Calculated properties

We ran HISS on the Zr2Fe3Si (10-10) surface (P63/mmc, No. 194) (4.3 Å film) (remark: doubtful) and found that its workfunction is 3.4 eV. We ran r2SCAN on the Sc3Zn2Ga (110) surface (P4/mmm, No. 123) (4.7 Å film) and found that its workfunction is 3.8 eV. When the Co2Ni3 (0001) surface (R-3m, No. 166) (10.0 Å film) is calculated with r2SCAN, the workfunction is 4.8 eV. We ran r2SCAN+SOC on the Nb3In (110) surface (P4/mmm, No. 123) (9.6 Å film) and found that its workfunction is 4.7 eV. We ran PBEsol+SOC on the FePt2Ni (100) surface (I-4m2, No. 119) (3.7 Å film) and found that its workfunction is 5.1 eV. We ran r2SCAN+SOC on the BaPdInSn2 (100) surface (I4mm, No. 107) (7.3 Å film) and found that its workfunction is 3.7 eV. When the (101) surface of Ca4PtAu (P4/mmm) (16.2 Å film) is calculated with PBEsol, the workfunction is 2.7 eV. We ran PBEsol on the Ba2IrO3 (010) surface (Immm, No. 71) (8.0 Å film) and found that its workfunction is 2.3 eV. When the Ba2AuSe (100) surface (Pmmn, No. 59) (9.1 Å film) is calculated with r2SCAN, the workfunction is 2.3 eV. We ran HSE06 on a film, in (010) orientation, of PtAg3 (about 8 Å thick ({110} on the underlying cubic axes)) and found that its workfunction is 4.4 eV. We ran HSE06 on the (001) surface of Zr3NbN3 (Cmcm) (6.9 Å film) and found that its workfunction is 2.9 eV. When the NbW2Ge2Si4 (110) surface (I4mm, No. 107) (6.9 Å film) is calculated with r2SCAN, the workfunction is 4.3 eV.